Calculated properties

AgTlRuF$_6$ (space group F$\bar{4}$3m); SevenNet-l3i5 (machine-learned potential); softest optical mode frequency at q = 0 (negative if unstable): -111.5 cm-1
cubic sodium selenoantimonate; GGA-PBEsol; softest optical mode frequency at q = 0 (negative if unstable): 57.64 cm-1; birefringence (n$_e$ − n$_o$): 0.000